DFT results

Crystal, Functional, Remark, "Energy change of the surface reaction, each species adsorbed on its own [eV]"
*CH₂C(O)CHC(CH)O + *O → *CH₂C(O)CHC(C)O + *OH on Ru(10-11), r²SCAN+rVV10//rev-vdW-DF2, not checked against measurements, 0.08
"Cl-transfer step from adsorbed CH₃Cl to the Mo(110) surface, CH₃Cl* → CH₃* + Cl*", optB88-vdW//rev-vdW-DF2, not checked against measurements, -2.45